First-principles data

Task: estimate the DFT (PBEsol) result for NiPt₅GeSi₂(010) surface [Amm2] (17.3 Å film).
Answer: surface energy γ 1.79 J m⁻²

Task: estimate the DFT (PBEsol) result for the (001) surface of K2TlVSe4 [I-42m] (7.6 Å film).
Answer: surface energy γ 0.20 J m⁻²

Q: What does MACE-MPA-0+D3(BJ) (machine-learned potential) give for NbN(110) surface [I4₁md] (7.1 Å film)?
A: The surface energy γ is 3.32 J m⁻².

Task: estimate the vdW-DF-cx result for NaBGeO₄(100) surface [I-4] (7.2 Å film) (remark: doubtful: it includes the strain energy of another functional's geometry).
Answer: surface energy γ 0.85 J m⁻²

Task: estimate the HISS result for the (100) surface of Nb2WMo4 [Fmm2] (6.3 Å film) (remark: doubtful: it includes the strain energy of another functional's geometry).
Answer: surface energy γ 3.75 J m⁻²

Q: What does AM05 give for Zn₄AgPd₅(110) surface [P4/mmm] (8.2 Å film) (remark: doubtful: it includes the strain energy of another functional's geometry)?
A: The surface energy γ is 1.70 J m⁻².

Q: What does r2SCAN meta-GGA give for TiCu₂Li₂S₄(001) surface [I-42m] (11.2 Å film)?
A: The surface energy γ is 0.44 J m⁻².

Task: estimate the r2SCAN meta-GGA result for NiTeO₄(110) surface [Imma] (6.4 Å film) (remark: not the ground state).
Answer: surface energy γ 0.75 J m⁻²

Task: estimate the r²SCAN+rVV10 result for MnSbS₂Cl(010) surface [Pnma] (7.5 Å film) (remark: not the ground state; doubtful: it includes the strain energy of another functional's geometry).
Answer: surface energy γ 0.49 J m⁻²

Task: estimate the r²SCAN+SOC result for PbCs₂F₆(11-20) surface [P-3m1] (12.8 Å film).
Answer: surface energy γ 0.29 J m⁻²

Q: What does DFT-LDA give for Fe₂NbTi₃(110) surface [P4/mmm] (4.1 Å film) (remark: doubtful: it includes the strain energy of another functional's geometry)?
A: The surface energy γ is 2.51 J m⁻².

Task: estimate the SevenNet-l3i5 (machine-learned potential) result for Al₅Co₆Nb(010) surface [Cmmm] (6.1 Å film).
Answer: surface energy γ 1.75 J m⁻²

Task: estimate the r²SCAN+SOC result for Rh₂Ta(001) surface [I4₁/amd] (12.0 Å film) (remark: doubtful: it includes the strain energy of another functional's geometry).
Answer: surface energy γ 2.81 J m⁻²

Task: estimate the PET-OMat-S (machine-learned potential) result for AuMgBa₂(11-20) surface [R3m] (14.2 Å film).
Answer: surface energy γ 0.32 J m⁻²

Q: What does SCAN+rVV10 give for the (111) surface of MgPt3 [Pm-3m] (11.3 Å film) (remark: doubtful: it includes the strain energy of another functional's geometry)?
A: The surface energy γ is 1.98 J m⁻².

Q: What does PET-OMAD-S (machine-learned potential) give for Y₆C₂NTe₃(010) surface [C2/m] (16.9 Å film)?
A: The surface energy γ is 1.21 J m⁻².